compound; symmetry; functional; result
BeV2O6; C2/c, monoclinic; r2SCAN; "zz component of the Be electric-field-gradient tensor in its principal axis system 0.029 ×10²¹ V/m²; (Vxx − Vyy)/Vzz at the Be site 0.59; Be quadrupolar coupling constant CQ (absolute value) 0.037 MHz; frequency of the uppermost Be NQR line 0.019 MHz; zz component of the V electric-field-gradient tensor in its principal axis system -3.01 ×10²¹ V/m²; (Vxx − Vyy)/Vzz at the V site 0.90"
PaHg; P-6m2, hexagonal; r2SCAN; volume per atom 24.1 Å³/atom
Y2Fe2C3; C2/m, monoclinic; r2SCAN; "mean Bader basin volume V_Bader of Y 13.8 Å3; mean Bader basin volume V_Bader of Fe 10.1 Å3; mean Bader basin volume V_Bader of C 13.0 Å3"
Sc2Co3Ni; P63/mmc, hexagonal; r2SCAN; "Sc 3d electron count per atom (filled states) 2.0; normalized first moment of the occupied Sc 3d projected density of states about EF -2.21 eV; Co 3d electron count per atom (filled states) 7.8; normalized first moment of the occupied Co 3d projected density of states about EF -2.48 eV; Ni 3d electron count per atom (filled states) 8.9; normalized first moment of the occupied Ni 3d projected density of states about EF -2.05 eV"